DFT results

Pb3SeTe2 (C2/c, #15) was studied in LDA, where its theoretical band gap equals 0.5 eV.